Task: estimate the PBEsol ΔSCF on HSE06 geometries result for an O atom (bonded to 1 H at 0.97 Å and 2 In at 2.10 to 2.22 Å; bonded to the added H; 3.0 Å into the amorphous In2O3 from the interface) at Al on In's site with added H (charge +1; 3.5 Å into the amorphous In2O3 from the interface) in a stack of HfO₂ on In₂O₃ (both amorphous) (remark: atoms' shifts narrowly missed their lab check; one small model of the interface; includes a wider rearrangement of the stack).
Answer: O 1s binding energy shift relative to the average inside the defect-free amorphous In₂O₃ 1.20 eV, initial-state contribution to the O 1s core-level shift relative to the mean line position inside defect-free amorphous In₂O₃ 0.35 eV and total minus initial-state O 1s BE shift, both measured from the mean line inside the amorphous In₂O₃ with the defect absent 0.85 eV

Task: estimate the r2SCAN on HSE06 geometries result for F on O's site next to La on Zr's site in ZrSiO4 (space group I41/amd) (charge +1, spin 1/2, about C1 symmetry, nucleus: O with 1 Si at 1.65 Å and 1 Zr at 2.11 Å, with the most spin) (remark: the defect's images may have set the spin's place).
Answer: CQ(¹⁷O) -7.65 MHz and Voronoi atomic spin population ρ 0.487 electrons